Simulation summary

Crystal & System & Method & Remark & Passivation reaction energy (negative if exothermic) exchanging atoms with orthorhombic S8 (Fermi level at mid-gap of amorphous InGaZnO4) [eV] & Passivation energy by reaction with H2S and release of H2, negative if exothermic, Fermi level at midgap of amorphous InGaZnO4 [eV] \\
\hline
an O vacancy with added S near the interface of amorphous SiO2 on amorphous InGaZnO4 (model 2) & 1.7 Å into the amorphous SiO2 from interface 1 & r2SCAN & one site in one model; includes a wider rearrangement of the stack; not checked against measurements & -1.27 & -0.98 \\